Calculated properties

r2SCAN+U gives SrCeO2Br (space group Cmc2_1) a 4p-projected electron count per Br site in the occupied bands of 5.6 and a Br 4p-band center vs. VBM (occupied states) of -4.96 eV. r2SCAN+U gives Rb2MnO4 (rubidium manganate(VI)) (space group Pnma) a 4p-projected electron count per Rb site in the occupied bands of 6.0, a Rb 4p-band center vs. VBM (occupied states) of -9.97 eV, a 3d-projected electron count per Mn site in the occupied bands of 4.8, a Mn 3d-band center vs. VBM (occupied states) of -5.15 eV, a 2p-projected electron count per O site in the occupied bands of 4.8 and an O 2p-band center vs. VBM (occupied states) of -3.26 eV. r2SCAN+rVV10 predicts that C14H20BClFeOSn (space group P-1) has a 3d-projected electron count per Fe site in the occupied bands of 6.7, a Fe 3d-band center vs. VBM (occupied states) of -0.55 eV, a 5s-projected electron count per Sn site in the occupied bands of 1.1, a Sn 5s-band center vs. VBM (occupied states) of -7.89 eV, a 5p-projected electron count per Sn site in the occupied bands of 1.4 and a Sn 5p-band center vs. VBM (occupied states) of -3.47 eV. r2SCAN+rVV10 gives Rb2K3AuP2 (space group P63/mmc) a 4p-projected electron count per Rb site in the occupied bands of 6.0, a Rb 4p-band center vs. VBM (occupied states) of -12.43 eV, a 3p-projected electron count per K site in the occupied bands of 6.0, a K 3p-band center vs. VBM (occupied states) of -15.15 eV, a 5d-projected electron count per Au site in the occupied bands of 9.7 and an Au 5d-band center vs. VBM (occupied states) of -4.18 eV.